DFT results

When a surface Hf atom (bonded to 4 O, and to 2 O of the adsorbate; 0.8 Å below the adsorbate-free surface's top heavy atom) beside intact adsorbed Mo(CO)6 on clean (001)-oriented monoclinic HfO2 surface (surface concentration Γ = 0.95 nm⁻²) is calculated with HSE06 ΔSCF on r²SCAN+rVV10 geometries (remark: its lab check passed, but had no case like this; the surface is metastable, as it has a lower form; a bond of the surface opens; less sure, as electrons probably drifted into a level that the hole pulls down; less sure for a transition metal in a compound), the core-level Hf 4f7/2 binding-energy shift (relative to the substrate's own line) is 0.20 eV.